{"compound": "NaBaSrO6Cl", "space_group": "No. 216", "method": "PBE+D3(BJ)", "formation enthalpy [eV per atom]": -1.56}
{"compound": "Fe6AsP2", "space_group": "No. 174", "method": "GGA-PBE", "formation enthalpy [eV per atom]": -0.35}
{"compound": "Ru2Fe4Co5Ni", "space_group": "I4/mmm", "method": "PET-OMat-S (machine-learned potential)", "formation enthalpy [eV per atom]": 0.07}
{"compound": "TaVW2O11", "space_group": "R3m", "method": "r2SCAN+rVV10", "remark": "doubtful: it includes the strain energy of another functional's geometry", "formation enthalpy [eV per atom]": -2.42}
{"compound": "SnSSe", "space_group": "No. 8", "system": "2D form, 1 layer", "method": "PET-OMat-S+D3(BJ) (machine-learned potential)", "formation enthalpy [eV per atom]": -0.37}
{"compound": "Na4RuIrO6", "space_group": "No. 5", "method": "MACE-MPA-0 (machine-learned potential)", "formation enthalpy [eV per atom]": -1.40}
{"compound": "tetragonal FeTe", "space_group": "No. 129", "method": "rev-vdW-DF2", "formation enthalpy [eV per atom]": -0.04}
{"compound": "Ge4Te3S", "space_group": "Pm-3m", "method": "MACE-MPA-0 (machine-learned potential)", "formation enthalpy [eV per atom]": -0.09}